Task: estimate the DFT-HSE06 result for the (010) Cu2GeO3 surface (#9) (t_film = 5.3 Å).
Answer: calculated smallest direct gap 2.403 eV

Task: estimate the DFT-HSE06 result for Bi2NiZr4 (#140) (remark: doubtful: it includes the strain energy of another functional's geometry).
Answer: formation energy from the elements -0.43 eV atom⁻¹

Task: estimate the PET-OMat-S (machine-learned potential) result for the Vac(In)[0] defect in In3Pt2RhLa3 (#157) (27-atom cell, μ_i = μ_i(pure element)).
Answer: formation energy E_f 1.52 eV

Task: estimate the DFT-r2SCAN result for In8Zn8PO19 (#160).
Answer: largest local spin magnetic moment μ_spin 0.321 μB

Task: estimate the DFT-r2SCAN result for Sn3Cu2Ag2Pd5 (#44).
Answer: formation energy from the elements -0.26 eV atom⁻¹

Task: estimate the DFT-r2SCAN result for Zr3CN (#44).
Answer: transverse wave speed c_T in a polycrystalline solid 4.252 km/s and Debye temperature Θ_D from the average sound velocity 565.4 K

Q: What does GW (G₀W₀@r2SCAN) give for Ba2CN2BrCl (P1)?
A: The calculated band gap E_g is 5.68 eV.

Q: What does SevenNet-l3i5 (machine-learned potential) give for Cu2AgCd3Mg2 (#21)?
A: The mean atomic volume is 17.9 A^3/atom.

Q: What does DFT-r2SCAN give for the O(B) defect in B27-titanium monoboride (1 out of 16)?
A: The DOS within ~0.4 eV of E_F is 0.481 states/eV per atom.

Task: estimate the DFT-PBEsol result for the (001) surface of Mo4AlS8 (I-4m2) (4.8 Å film).
Answer: E_vac − E_F 4.81 eV

Q: What does PET-OMAD-S (machine-learned potential) give for the (100) Ga3V5 surface (#119) (t_film = 3.6 Å)?
A: The surface energy is 2.15 J/m².

Task: estimate the r2SCAN+rVV10 result for a sheet of NiSeS (R-3m) (2 layers).
Answer: cleavage energy E_cl 0.50 J/m²

Q: What does DFT-PBEsol give for the (001) Ni2Mn surface (#141) (t_film = 16.2 Å)?
A: The E_vac − E_F is 4.69 eV.

Task: estimate the DFT-PBEsol result for RhLiK2F6 (#225).
Answer: polycrystalline longitudinal sound velocity 4.744 km/s, transverse wave speed c_T in a polycrystalline solid 2.570 km/s and Debye temperature Θ_D from the average sound velocity 364.1 K

Q: What does DFT-HSE06 give for Pt substituting for Pd in Y3Ir2Pd (C2/m) (1 in 4)?
A: The energy of substitution is -0.51 eV.

Q: What does DFT-r2SCAN give for the Pd(Pt) defect (next to 6 Pt and 6 Rh) in Pt7Rh5 (#12) (1 out of 21)?
A: The unit-cell edge length a is 11.66 angstrom, the b lattice parameter is 3.867 angstrom, the c-axis lattice parameter is 8.704 angstrom, the mean dopant–neighbour distance over the 12 closest atoms is 2.748 angstrom and the relative change in mean atomic volume is -0.085 %.

Q: What does MACE-MPA-0 (machine-learned potential) give for CoTa4Si (#97)?
A: The K_0 is 243 GPa.

Task: estimate the DFT-r2SCAN result for the Ga(In) defect in InNi2La (#51) (1 out of 8).
Answer: unit-cell edge length a 5.259 angstrom, b lattice parameter 4.097 angstrom, c-axis lattice parameter 7.120 angstrom, mean dopant–neighbour distance over the 4 closest atoms 2.471 angstrom and relative change in mean atomic volume -0.947 %

Task: estimate the DFT-HSE06 result for the (110) cupric molybdate surface (#63) (t_film = 14.4 Å).
Answer: magnetic moment per atom 0.28 μB/atom

Q: What does DFT-PBEsol give for the Ce(La) defect in WAlLaO6 (#149) (1 out of 6) (remark: doubtful: the moment doesn't fit the electron count, so bands are partly filled on this k-mesh)?
A: The net μ_spin per cell is 0.871 μB and the largest local spin magnetic moment μ_spin is 0.801 μB.

Q: What does DFT-PBEsol give for the (001) surface of MgTbNi (Cmcm) (7.9 Å film)?
A: The DOS within ~0.2 eV of E_F is 2.979 states/eV per atom, the spin polarization P close to the Fermi level is -72.67 % and the largest local spin magnetic moment μ_spin is 5.893 μB.

Q: What does HSEsol give for TiNi6Si3Ge (#38)?
A: The mean atomic volume is 11.6 A^3/atom.

Task: estimate the SevenNet-l3i5 (machine-learned potential) result for MgScAg10 (Imm2).
Answer: formation energy from the elements -0.12 eV atom⁻¹

Task: estimate the HISS result for the Bi(Ge) defect in La4GeAs2 (#122) (1 out of 4).
Answer: DOS within ~0.4 eV of E_F 0.670 states/eV per atom